Calculated properties

* CaCdMg2S4 (Cm): GGA-PBEsol mean bond length between the Ca site and its 4 nearest neighbours 2.641 Å
* Ca2CdZnO4 (Cm): GGA-PBE mean bond length between the Ca site and its 4 nearest neighbours 2.274 Å